PBE+U predicts that CdMnSi2O6 in C2/c has a formation energy of -2.64 eV/atom.
PBE+D3(BJ) gives scandium iodide (ScI₃) in P3̄1m an arithmetic mean of the Voigt and Reuss shear moduli of 9.04 GPa, a Hill-averaged Young's modulus of 22.15 GPa, a second-order elastic constant C11 of 36.12 GPa, a second-order elastic constant C12 of 8.99 GPa and a second-order elastic constant C13 of 3.47 GPa.